DFT results

Formula  Space group  Case  Theory  Surface formation energy [J m-2]
ordered Mg0.5Cd0.25Zn0.25Se  #121  (100) facet, 14.8 Å film  r2SCAN  1.14